{"compound": "YHfPt4Al2", "space_group": "P-6m2, no. 187", "method": "PET-OMat-S (machine-learned potential)", "ΔHf [eV per atom]": -1.15}
{"compound": "ZrRuTe", "space_group": "F-43m", "method": "PBEsol", "K0 [GPa]": 155}
{"compound": "SrCuSeF", "space_group": "P4/nmm, no. 129", "system": "under uniaxial strain of +2% in the [110] direction", "method": "PBEsol", "remark": "without LO-TO splitting", "highest optical phonon frequency at Γ [cm-1]": 306}
{"compound": "Pd6Cu2AgZn3", "space_group": "P-1, no. 2", "method": "PBEsol", "mean density of states in a window of roughly ±0.4 eV centred on EF [states/eV per atom]": 0.450, "polycrystalline shear modulus in the Voigt-Reuss-Hill approximation [GPa]": 49.46, "E_VRH [GPa]": 135.0, "highest Γ-point phonon frequency of the simulation cell [cm-1]": 242.7, "ΔH_mix relative to Pd2CuZn (C2/m) and Pd2AgZn (C2/m) [meV per atom]": 5.011, "νH": 0.365}
{"compound": "Sn3MnO", "space_group": "Pm-3m, no. 221", "method": "HSE06", "total magnetic moment per atom [μB/atom]": 0.91}
{"compound": "NaGaIn2F6", "space_group": "R-3m, no. 166", "method": "PBEsol", "volume per atom [Å^3/atom]": 14.8}
{"compound": "antiperovskite Gd3AlC", "method": "HSEsol", "remark": "without LO-TO splitting", "highest optical phonon frequency at Γ [cm-1]": 252}
{"compound": "Mg2GeSe4", "space_group": "Fd-3m, no. 227", "system": "under 4.5 GPa pressure", "method": "PET-MAD-S 1.6 (machine-learned potential)", "volume per atom [Å^3/atom]": 21.6}
{"compound": "RhZn2In", "space_group": "I-4m2, no. 119", "method": "PBEsol+DMFT", "computed bandgap [eV]": 0.00}
{"compound": "Ca2HfVSb4", "space_group": "P2/m", "method": "HSE06", "remark": "without LO-TO splitting", "highest optical phonon frequency at Γ [cm-1]": 205}
{"compound": "Pd7Sn", "space_group": "Fm-3m", "method": "LDA", "volume per atom [Å^3/atom]": 14.7}
{"compound": "TaVSi2SbP", "space_group": "P4mm, no. 99", "method": "SevenNet-0 (machine-learned potential)", "remark": "doubtful: it relaxed to a cell whose proportions differ from the given one's by over 8%", "volume per atom [Å^3/atom]": 16.5}
{"compound": "PdZnAs", "space_group": "F-43m, no. 216", "method": "mBEEF", "mean density of states in a window of roughly ±0.4 eV centred on EF [states/eV per atom]": 0.325}
{"compound": "VWB4", "space_group": "Immm, no. 71", "method": "PET-OMat-S (machine-learned potential)", "K0 [GPa]": 272}
{"compound": "Lu2NBi", "space_group": "P4/nmm, no. 129", "system": "at the lattice parameters of La2NBi", "method": "HSE06", "mean density of states in a window of roughly ±0.2 eV centred on EF [states/eV per atom]": 0.033}
{"compound": "La2AgCu", "space_group": "P4/mmm, no. 123", "method": "r2SCAN", "lattice parameter a [Å]": 3.727, "unit-cell parameter c [Å]": 7.453, "mass per unit volume [g/cm^3]": 7.207, "mean nearest-neighbor separation [Å]": 3.190}